Crystal; System; Theory; Remark; Result
the reaction N2H4* + Br* → NH2NH* + HBr* on Mo(111); -; harmonic transition-state theory on RPBE//rev-vdW-DF2; -; "log10 of the forward rate constant in s⁻¹ at 200 °C, per site at unit coverages -1.8; log10 of the forward rate constant in s⁻¹ at 300 °C, per site at unit coverages 0.9; log10 of the forward rate constant in s⁻¹ at 400 °C, per site at unit coverages 2.7; 300 °C reverse rate constant per site at unit coverages, log10(k/s⁻¹) 10.7"
CH₃NH₂* → CH₂NH₂* + H* on the Si-terminated C54-TiSi₂(111) surface; -; harmonic transition-state theory on RPBE//rev-vdW-DF2; the barrier may be too low, as DFT didn't follow the whole path; "log10 k_fwd (s⁻¹) at 200 °C -1.8; log10 k_fwd (s⁻¹) at 300 °C 0.6; log10 k_fwd (s⁻¹) at 400 °C 2.4; 300 °C reverse rate constant per site at unit coverages, log10(k/s⁻¹) 3.0; log10 of the reactive sticking probability at 300 °C -15.0"
CH₃CHCH₂* dissociation to CH₃CHCH* + H* over ε-TaN(101̄1) with N termination; -; harmonic transition-state theory on RPBE//rev-vdW-DF2; -; "log10 k_fwd (s⁻¹) at 200 °C 9.0; log10 k_fwd (s⁻¹) at 300 °C 9.8; log10 k_fwd (s⁻¹) at 400 °C 10.4; 300 °C reverse rate constant per site at unit coverages, log10(k/s⁻¹) 5.9; log10 of the reactive sticking probability at 300 °C -0.4"
the reaction CH3C(CH3)O* → CH3C(CH2)O* + H* on Ru(0001); -; harmonic transition-state theory on r2SCAN+rVV10//rev-vdW-DF2; the same calculation in rev-vdW-DF2 missed its lab check on barriers; "log10 k_fwd (s⁻¹) at 200 °C 11.3; log10 k_fwd (s⁻¹) at 300 °C 11.6; log10 k_fwd (s⁻¹) at 400 °C 11.8; 300 °C reverse rate constant per site at unit coverages, log10(k/s⁻¹) 4.3; log10 of the reactive sticking probability at 300 °C 0.0"
SiIOC(CH₃)(CHC(CH₃)(O))* → acac* + SiI* on the Si-terminated CoSi₂(111) surface; acac: acetylacetonate; harmonic transition-state theory on rev-vdW-DF2; this method missed its lab check on barriers; "log10 k_fwd (s⁻¹) at 200 °C -0.7; log10 k_fwd (s⁻¹) at 300 °C 1.8; log10 k_fwd (s⁻¹) at 400 °C 3.6; 300 °C reverse rate constant per site at unit coverages, log10(k/s⁻¹) 3.4"
the reaction CCN* → CN* + C* on Ir(111); -; harmonic transition-state theory on r2SCAN+rVV10//rev-vdW-DF2; the same calculation in rev-vdW-DF2 missed its lab check on barriers; "log10 k_fwd (s⁻¹) at 200 °C 1.0; log10 k_fwd (s⁻¹) at 300 °C 3.1; log10 k_fwd (s⁻¹) at 400 °C 4.5; 300 °C reverse rate constant per site at unit coverages, log10(k/s⁻¹) 2.1"
Langmuir–Hinshelwood step TiCl* + H* → Ti* + HCl* on Al-terminated Al₃Ti(110); -; harmonic transition-state theory on rev-vdW-DF2; "this method missed its lab check on barriers; a lower minimum lies just before the saddle"; "log10 of the forward rate constant in s⁻¹ at 200 °C, per site at unit coverages -10.7; log10 of the forward rate constant in s⁻¹ at 300 °C, per site at unit coverages -6.4; log10 of the forward rate constant in s⁻¹ at 400 °C, per site at unit coverages -3.4"
the reaction Mo(NH3)F5* → Mo(NH2)(HF)F4* on Mo/N-terminated β-Mo2N(001); -; harmonic transition-state theory on RPBE//rev-vdW-DF2; "a reactant or product has no intact minimum; further bonds break past the saddle"; "log10 k_fwd (s⁻¹) at 200 °C 11.3; log10 k_fwd (s⁻¹) at 300 °C 11.7; log10 k_fwd (s⁻¹) at 400 °C 11.9"
MoO₂Br₂* + H* -> MoO₂Br* + HBr* step on the Si-terminated tetragonal MoSi₂(112) slab; -; harmonic transition-state theory on RPBE//rev-vdW-DF2; -; "log10 of the forward rate constant in s⁻¹ at 200 °C, per site at unit coverages 2.1; log10 of the forward rate constant in s⁻¹ at 300 °C, per site at unit coverages 4.1; log10 of the forward rate constant in s⁻¹ at 400 °C, per site at unit coverages 5.5"
Langmuir–Hinshelwood step NbF* + H* → Nb* + HF* on Si-terminated NbSi₂(101̄2); -; harmonic transition-state theory on RPBE//rev-vdW-DF2; only an estimate, as no saddle converged; "log10 of the forward rate constant in s⁻¹ at 200 °C, per site at unit coverages -10.9; log10 of the forward rate constant in s⁻¹ at 300 °C, per site at unit coverages -6.4; log10 of the forward rate constant in s⁻¹ at 400 °C, per site at unit coverages -3.2"
SiFCH₃(a) → SiCH₃(a) + F(a) on the (110) face of CsCl-prototype RuSi terminated by both Ru and Si; -; harmonic transition-state theory on r2SCAN+rVV10//rev-vdW-DF2; "the same calculation in rev-vdW-DF2 missed its lab check on barriers; no saddle, and the path may rise further"; "log10 k_fwd (s⁻¹) at 200 °C 5.1; log10 k_fwd (s⁻¹) at 300 °C 6.5; log10 k_fwd (s⁻¹) at 400 °C 7.4; 300 °C reverse rate constant per site at unit coverages, log10(k/s⁻¹) 12.2"
CH₂NC(CH₃)NC* → CH₃CNCH₂* + CN* on Ni-terminated δ-Ni₂Si(100) (lattice parameters b < a < c); -; harmonic transition-state theory on RPBE//rev-vdW-DF2; -; "log10 k_fwd (s⁻¹) at 200 °C 5.9; log10 k_fwd (s⁻¹) at 300 °C 7.2; log10 k_fwd (s⁻¹) at 400 °C 8.1; 300 °C reverse rate constant per site at unit coverages, log10(k/s⁻¹) 1.9"